Computed values

When interstitial H near the interface of Al2O3 on In0.5Ga0.5As(110) (8.0 Å into the In0.5Ga0.5As from interface 2, the lower (110) face of In0.5Ga0.5As against Al2O3, bonded to 1 As at charge +1, bonded to 1 Ga at charge -1) is calculated with TASK (remark: one site in one model; one charge is only metastable; its depth differs with its charge; the same calculation in HSE06 missed its lab check), the thermodynamic charge transition level ε(+1/0) referenced to the In0.5Ga0.5As valence band maximum is 1.17 eV and the thermodynamic charge transition level ε(0/-1) referenced to the In0.5Ga0.5As valence band maximum is -0.02 eV.